Computed values

Ru at the Σ3 (112)[1-10] symmetric tilt grain boundary in bcc W, one solute atom per 0.74 nm² by RPBE (remark: only its sign in r2SCAN was checked against measurements) → Rice-Wang ΔW_sep per solute, most favorable free-surface site on either side of the fracture (< 0 embrittling) -0.72 eV